Q: What does rev-vdW-DF2 give for lithium nitrate (LiNO3) (R-3c, rhombohedral)?
A: The mean atomic volume is 10 Å³ per atom.

Q: What does DFT (r2SCAN) give for TlCu<sub>3</sub>S<sub>2</sub> (Pbcn, No. 60)?
A: The mean atomic volume is 19 Å³ per atom.

Q: What does r2SCANh give for HgGe<sub>5</sub>Si<sub>2</sub>SbAs (Imm2, No. 44)?
A: The mean atomic volume is 24 Å³ per atom.

Q: What does DFT (r2SCAN) give for Sc<sub>2</sub>Mg<sub>3</sub>Ga<sub>2</sub>B<sub>8</sub> (P-3m1, No. 164)?
A: The E<sub>f</sub> is -0.3 eV/atom.